Calculated properties

With r2SCAN+rVV10 with HSE06 band edges, we obtain for fluorite CaF₂(111) deposited on wurtz-kesterite Ag₂ZnSiS₄(010) a VBO (CaF₂ relative to Ag₂ZnSiS₄) of -4.11 eV and a CBO (CaF₂ relative to Ag₂ZnSiS₄) of 2.41 eV. Calculations on a β-Al₀.₅In₀.₂₅Ga₁.₂₅O₃/β-Al₁.₅In₀.₂₅Ga₀.₂₅O₃ heterostructure on β-Al₀.₅In₀.₂₅Ga₁.₂₅O₃(001) with a dielectric-dependent hybrid with spin–orbit coupling (remark: this method failed a lab check: barrier for holes) yield a VBO (β-Al₀.₅In₀.₂₅Ga₁.₂₅O₃ relative to β-Al₁.₅In₀.₂₅Ga₀.₂₅O₃) of 0.399 eV. With r2SCAN+rVV10, we obtain for δ-Ni₂Si(001)/α-B₆O(011̄2) (remark: this method failed a lab check: work of separation) a work of separation of 3.15 J/m^2. With a dielectric-dependent hybrid with spin–orbit coupling, we obtain for a NaSbO₃/AgNb₀.₇₅Sb₀.₂₅O₃ heterostructure on NdGaO₃(001) (remark: this method failed a lab check: barrier for electrons) a CBO (AgNb₀.₇₅Sb₀.₂₅O₃ relative to NaSbO₃) of 0.498 eV. With an estimate of the branch point (r2SCAN), we obtain for Cd₃GeO₅ (P4/nmm) a charge neutrality level above the VBM of 2.21 eV. With r2SCAN+rVV10, we obtain for P63/mmc WSe2(0001) on F-43m BeS(111)B a work of separation of 0.483 J/m^2, a smallest cross-interface atomic separation of 2.31 Å and a dipole potential step across the interface of -0.960 eV. With r2SCAN+rVV10, we obtain for Fm-3m RbCl(110) on Fd-3m Si(110), fit 2 a work of separation of 0.382 J/m^2, a smallest cross-interface atomic separation of 2.26 Å and a dipole potential step across the interface of -2.49 eV. With r2SCAN+rVV10, we obtain for rutile RuO₂(100)/tetragonal GeO₂(110), fit 2 a smallest cross-interface atomic separation of 2.39 Å and a dipole potential step across the interface of -0.0146 eV. With r2SCAN+rVV10, we obtain for antifluorite K₂S(110)/cubic RbI(110) a work of separation of 0.449 J/m^2, a smallest cross-interface atomic separation of 3.09 Å and a dipole potential step across the interface of 0.109 eV. Calculations on Hf3Ti5C4 (R3m) with r2SCAN meta-GGA yield a mean atomic volume of 14.6 Å³/atom. Calculations on the Ta₂Se/1L-TiS₃ junction with r2SCAN+rVV10 yield a work of adhesion W_adh for rigid separation of 0.460 J/m^2, a monolayer–substrate separation of 3.05 Å, a work function Φ of the contact of 3.74 eV and a shift of the vacuum level caused by the 2D overlayer of 1.24 eV. Calculations on cubic CdTe(110)/cubic Li₂AgSb(110) with r2SCAN+rVV10 yield a work of separation of 0.955 J/m^2, a smallest cross-interface atomic separation of 2.79 Å and a dipole potential step across the interface of -0.0849 eV. With r2SCAN+rVV10 with HSE06 band edges, we obtain for rhombohedral Ba₂NF(0001) deposited on orthorhombic Ag₂BaSnS₄(010) a VBO (Ba₂NF relative to Ag₂BaSnS₄) of 0.645 eV and a CBO (Ba₂NF relative to Ag₂BaSnS₄) of 1.16 eV. With r2SCAN+rVV10 with HSE06 band edges, we obtain for Fm-3m HfC(100) on F-43m ZnS(110), fit 2 (remark: this method failed a lab check: a barrier's change between two metals on one substrate) an n-SBH of 1.54 eV and a p-SBH of 1.87 eV. With r2SCAN+rVV10, we obtain for trigonal ZrTe₂(0001)/fluorite CaF₂(111) a smallest cross-interface atomic separation of 3.55 Å and a dipole potential step across the interface of -0.0791 eV. With r2SCAN+rVV10, we obtain for hexagonal LaCu₂(101̄1)/hexagonal ZnO(101̄0) a smallest cross-interface atomic separation of 2.26 Å and a dipole potential step across the interface of -1.57 eV. Calculations on Pnma Pd3B(001) on Fm-3m CaS(100) with r2SCAN+rVV10 with HSE06 band edges (remark: this method failed a lab check: a barrier's change between two metals on one substrate) yield an n-SBH of 1.18 eV and a p-SBH of 2.21 eV. With r2SCAN+rVV10 with HSE06 band edges, we obtain for a vertical MoTeS/PdSe₂ heterostructure of monolayers (remark: this method failed a lab check: barrier for holes) a VBO (PdSe₂ relative to MoTeS) of 0.200 eV. Calculations on the Cd(0001)/1L-MoSSe (S side down) junction with r2SCAN+rVV10 with HSE06 band edges (remark: this method failed a lab check: a barrier's change between two contacts, against spectra) yield an n-SBH of 0.197 eV and a p-SBH of 1.75 eV. Calculations on a tetragonal Sn(110) contact on cubic BaZrO₃(100), fit 2 with r2SCAN+rVV10 with HSE06 band edges (remark: this method failed a lab check: a barrier's change between two metals on one substrate) yield an n-SBH of 1.50 eV and a p-SBH of 3.18 eV. Calculations on a hexagonal Tm(101̄0) contact on cubic PtP₂(100) with r2SCAN+rVV10 with HSE06 band edges (remark: this method failed a lab check: a barrier's change between two metals on one substrate; 4f levels left out) yield an n-SBH of 0.975 eV and a p-SBH of 0.782 eV. With r2SCAN+rVV10 with HSE06 band edges, we obtain for a trigonal PtSe₂(0001) contact on cubic Li₂Te(110), fit 2 (remark: this method failed a lab check: a barrier's change between two metals on one substrate) an n-SBH of 2.26 eV and a p-SBH of 0.656 eV. Calculations on tetragonal FePt(001)/cubic BeS(110) with r2SCAN+rVV10 yield a smallest cross-interface atomic separation of 2.26 Å and a dipole potential step across the interface of -0.0354 eV. With r2SCAN+rVV10, we obtain for cubic CuBr(110)/monoclinic Cu₂GeSe₃(010) a work of separation of 0.630 J/m^2, a smallest cross-interface atomic separation of 2.30 Å and a dipole potential step across the interface of -0.0712 eV.